DFT results

Compound & Space group & Case & Functional & Result \\
\hline
Zr$_3$Ta$_5$C$_8$ & No. 166 & +1.6% uniaxial strain along [0001] & rSCAN & N(E) within ~0.4 eV of E$_F$ 0.267 states/eV per atom \\
CsPd$_2$F$_5$ & No. 74 & - & DFT (PBE) & N(E) within ~0.4 eV of E$_F$ 0.553 states/eV per atom \\
HfTi$_3$Nb$_2$N$_6$ & No. 156 & - & RPBE & N(E) within ~0.4 eV of E$_F$ 0.423 states/eV per atom \\
MnFe2Ni9 & P4/mmm & +2.25% biaxial strain in the (001) plane & RPBE & N(E) within ~0.4 eV of E$_F$ 0.766 states/eV per atom; degree of spin polarisation around E$_F$ -40.51 %; largest single-site spin moment (m$_{max}$) 3.224 μ_B \\
HfTaNb$_2$N$_4$ & No. 156 & P3m1 order with 20% unlike pairs & r2SCAN meta-GGA & N(E) within ~0.4 eV of E$_F$ 0.225 states/eV per atom; relative energy vs. the P$\bar{6}$m2 ordering with 40% heteroatomic pairs -4.440 meV/atom \\
TiTa$_8$AlC$_6$ & No. 187 & - & DFT (PBE) & N(E) within ~0.4 eV of E$_F$ 0.453 states/eV per atom; degree of spin polarisation around E$_F$ 2.82 %; largest single-site spin moment (m$_{max}$) 0.179 μ_B \\
Ti$_2$C & No. 227 & - & DFT-LDA & N(E) within ~0.4 eV of E$_F$ 0.555 states/eV per atom \\
TaAl$_{12}$ & No. 204 & - & r2SCAN meta-GGA & N(E) within ~0.4 eV of E$_F$ 0.445 states/eV per atom \\
RuNiSi4 & C2/m & - & MS2 & N(E) within ~0.4 eV of E$_F$ 0.238 states/eV per atom \\
V$_4$Hf$_2$C$_5$ & No. 166 & on the lattice of Al4Hf2C5 & DFT (PBEsol) & N(E) within ~0.4 eV of E$_F$ 0.496 states/eV per atom \\
SrCaRh$_3$O$_8$ & No. 160 & - & revPBE & N(E) within ~0.4 eV of E$_F$ 0.552 states/eV per atom; degree of spin polarisation around E$_F$ -11.04 %; largest single-site spin moment (m$_{max}$) 0.163 μ_B \\
Ti$_5$Pt$_3$Si$_8$ & No. 6 & - & rev-vdW-DF2 & N(E) within ~0.4 eV of E$_F$ 0.508 states/eV per atom \\